Formula, Symmetry, Method, Bulk modulus [GPa], lab value
kappa-phase Hf9W4S, -, r2SCAN, 143, -
BeGe2B2O8, I41/acd, r2SCAN, 266, -
ScHf6Pt7Ge7, R3, r2SCAN, 148, -
MgMnTeO6, "P312, no. 149", r2SCAN+U, 135, -
Ta2SbSe2, "P21/m, no. 11", r2SCAN+D3, 90, -
MgH2, "P-3m1, no. 164", r2SCAN, 20, MgH2 (distorted CaF2 type): bulk modulus = 47.4 GPa
Ag11V12O36, "Cm, no. 8", r2SCAN, 82, -
Nb3IrB4, "Pmmm, no. 47", LDA, 308, -
Mo3CoGe8, "C2/m, no. 12", r2SCAN, 153, -
TiV2MoO10, "P21, no. 4", r2SCAN+U, 41, -
Sn3Sb4, R-3m, r2SCAN+rVV10, 45, -
LiSnAsTe, I212121, r2SCAN+rVV10, 32, -